Simulation summary

- TiCrAlC (space group P-6m2, hexagonal): MACE-MPA-0 (machine-learned potential) E_f -0.5 eV/atom
- ordered Sn0.5Ge0.5Bi2Se4 (space group Cm, monoclinic): PET-MAD-S 1.6+D3(BJ) (machine-learned potential) E_f -0.4 eV/atom
- Ta2NbP3 (space group R32, rhombohedral): GGA-PBEsol E_f -1.1 eV/atom
- IrCo2 (space group C2/m): TM (remark: doubtful: it includes the strain energy of another functional's geometry) E_f 0.1 eV/atom